Simulation summary

Crystal & Symmetry & Functional & Transverse speed of sound in a polycrystal [km/s] & Elastic Debye temperature [K] \\
\hline
tetragonal Ag$_5$CuAu$_2$ & I4/mmm & EAM (force field) & 1.744 & 230.7 \\
monoclinic Zn$_2$Cd$_3$Te$_3$Se$_2$ & Cm & DFT-r2SCAN & 1.799 & 193.8 \\